DFT results

Within r2SCAN with HSE06 band edges, Cu_Y in YAG (YAG) (space group #230) is found to have a no. of unpaired e⁻ (charge -1) of 1 and a no. of unpaired e⁻ (charge -2) of 0.00.
Fe on Ga's site in InGaN2 (space group Pmc21) was studied in r2SCAN with HSE06 band edges, where its no. of unpaired e⁻ (charge +2) equals 3, its no. of unpaired e⁻ (charge +1) equals 4 and its no. of unpaired e⁻ (charge 0) equals 5.
Within r2SCAN+rVV10 with HSE06 band edges, Se_P in monoclinic germanium phosphide (4i Wyckoff site with reduced coordinates (0.04, 0, 0.33)) is found to have a no. of unpaired e⁻ (charge +1) of 0.00 and a no. of unpaired e⁻ (charge 0) of 1.
Within r2SCAN with HSE06 band edges, Na on Sr's site in SrSeO3 (space group P21/m) (remark: further charges may be stable) is found to have a no. of unpaired e⁻ (charge 0) of 1 and a no. of unpaired e⁻ (charge -1) of 0.00.
Within r2SCAN with HSE06 band edges, Ti vacancy in PbTi3O7 (space group P21/m) (site 2e at 0.25 0.25 0.66) (remark: further charges may be stable) is found to have a no. of unpaired e⁻ (charge +2) of 0.00, a no. of unpaired e⁻ (charge 0) of 2, a no. of unpaired e⁻ (charge -2) of 0.00 and a no. of unpaired e⁻ (charge -4) of 0.00.
Within r2SCAN with HSE06 band edges, Cl on O's site in B-Ta2O5 (space group C2/c) (site 4e at 0 0.1 0.25) (remark: further charges may be stable) is found to have a no. of unpaired e⁻ (charge +1) of 0.00 and a no. of unpaired e⁻ (charge 0) of 1.
Within r2SCAN with HSE06 band edges, Zr_Ac in tetragonal AcSF (space group #129) (remark: further charges may be stable) is found to have a no. of unpaired e⁻ (charge +1) of 0.00 and a no. of unpaired e⁻ (charge 0) of 1.
La on Ca's site in Ca2CuZn2P3 (space group P63/mmc) was studied in r2SCAN with HSE06 band edges, where its no. of unpaired e⁻ (charge +1) equals 0.00 and its no. of unpaired e⁻ (charge 0) equals 1.
Cl_F in monoclinic zirconium tetrafluoride (space group #14) (Wyckoff 4e, x = 0.14, y = 0.66, z = 0.52) was studied in r2SCAN with HSE06 band edges (remark: further charges may be stable), where its no. of unpaired e⁻ (charge +4) equals 0.00, its no. of unpaired e⁻ (charge +2) equals 0.00, its no. of unpaired e⁻ (charge +1) equals 1 and its no. of unpaired e⁻ (charge 0) equals 0.00.
V_S in orthorhombic Zr2Se3S (space group #31) was studied in r2SCAN+rVV10 with HSE06 band edges (remark: further charges may be stable), where its no. of unpaired e⁻ (charge +2) equals 0.00, its no. of unpaired e⁻ (charge +1) equals 1 and its no. of unpaired e⁻ (charge 0) equals 0.00.
Within r2SCAN with HSE06 band edges, Li_Ca in olivine-type calcium thiosilicate (site at 0 0 0, multiplicity 4, Wyckoff letter a) is found to have a no. of unpaired e⁻ (charge +1) of 0.00, a no. of unpaired e⁻ (charge 0) of 1 and a no. of unpaired e⁻ (charge -1) of 0.00.
V_Sn in ilmenite-type calcium stannate was studied in r2SCAN with HSE06 band edges, where its no. of unpaired e⁻ (charge -3) equals 1 and its no. of unpaired e⁻ (charge -4) equals 0.00.